Simulation summary

| formula | space group | system | method | result |
|---|---|---|---|---|
| SrIn2P2 | P63/mmc, #194 | T = 300 K | r2SCAN+rVV10 | Λ_median of heat-carrying phonons 68 nm; median group speed of heat-conducting phonon modes 2.4 km s⁻¹; thermal-conductivity-weighted median phonon lifetime 34 ps |
| ScInS3 | Cmc21, #36 | - | r2SCAN+rVV10 and r2SCAN | largest longitudinal piezoelectric stress constant 0.29 C m⁻²; maximum longitudinal piezoelectric strain coefficient 6.0 pC/N; largest shear piezoelectric strain coefficient 14.1 pC/N; hydrostatic piezoelectric strain coefficient (magnitude) 3.3 pC/N; effective g33 along the optimum direction 70.0 mV m/N; largest electromechanical coupling k_t² 0.7 % |